monoclinic RhWNb<sub>4</sub> (space group No. 10) was studied in DFT-r2SCAN, where its density of states at the Fermi level equals 0.75 per eV per atom.
Within DFT-r2SCAN, orthorhombic Ga<sub>2</sub>Sc<sub>3</sub>Y (space group No. 71) is found to have a density of states at the Fermi level of 0.52 per eV per atom.
Within r2SCAN+rVV10, triclinic C<sub>21</sub>H<sub>18</sub>Si (space group No. 2) is found to have an atomic volume of 10 A^3/atom.
Within DFT-HSE06, rhombohedral ZrMn<sub>2</sub>CaO<sub>6</sub> (space group No. 146) is found to have a maximum absolute local magnetic moment on Mn (atomic-sphere integration) of 4.07 Bohr magnetons.
tetragonal OsRb<sub>2</sub>Br<sub>6</sub> (space group No. 139) was studied in r2SCAN+rVV10, where its average spin moment m<sub>s</sub> per Os site including the moments it induces equals 2 Bohr magnetons.
monoclinic TaMnLaSrO<sub>6</sub> (space group No. 7) was studied in r2SCAN+U, where its 5d-projected electron count per Ta site in the occupied bands equals 2.3, its centroid of the occupied Ta 5d PDOS (E<sub>VBM</sub> = 0) equals -4.80 eV, its 2p-projected electron count per O site in the occupied bands equals 5.0 and its centroid of the occupied O 2p PDOS (E<sub>VBM</sub> = 0) equals -3.36 eV.
Within DFT-HSE06, hexagonal TaInSe<sub>2</sub> (space group No. 187) is found to have a calculated electronic band gap of 0.0 eV.
triclinic C<sub>12</sub>H<sub>9</sub>N<sub>3</sub>O<sub>2</sub>S (space group No. 2) was studied in r2SCAN+rVV10, where its atomic volume equals 10 A^3/atom.